First-principles data

Within LDA+U, substitutional sulfur on the chlorine site (S<sub>Cl</sub>) (2-fold site) in Cl6 K2 Pu1 (space group C2/m) (1/24 substitution) (remark: doubtful) is found to have a net spin moment of the cell of 15 μB and a largest spin moment on one atom of 3.995 μB.
Within r²SCAN, Cs2YbBr3Cl (space group Immm) (remark: doubtful) is found to have a hole mass (harmonic mean over directions) of 2.424 m_e.